DFT results

At the r²SCAN level, the (101) surface plane of tetragonal Co2Ge2Sr (#139) (Ge-terminated, with Co beneath) shows a surface formation energy of 1.3 J/m2.
According to r²SCAN, the (11-20) surface plane of trigonal B2CdFKO6Zn2 (#163) (O-terminated, with O beneath) has a surface formation energy of 0.9 J/m2.
According to r²SCAN, the (100) surface plane of monoclinic Co2NiSe4 (#12) (terminated by half a plane of Ni, with 2 Se beneath) has a surface formation energy of 0.6 J/m2.
At the r²SCAN level, the (010) surface plane of orthorhombic BaBiIO2 (#63) (terminated by half a plane of I, with Ba and Bi beneath) shows a surface formation energy of 0.2 J/m2.
At the r²SCAN level, the (010) surface plane of orthorhombic Ca3O7Sn2 (#36) (terminated by 4 O, with 3 O beneath) shows a surface formation energy of 1.3 J/m2.
At the r²SCAN level, the (100) surface plane of orthorhombic AlAuNd (#62) (Nd-terminated, with Al beneath) shows a surface formation energy of 1.3 J/m2.
At the r²SCAN+rVV10 level, the (110) surface of Ba4Ga4SnSe12 (P-421c) (ending in Se over Ga, Se and Se) shows a surface formation energy of 0.5 J/m2.
According to r²SCAN, the (001) surface plane of tetragonal Al2BaZn2 (#139) (terminated by half a plane of Ba, with Zn beneath) has a surface formation energy of 1.0 J/m2.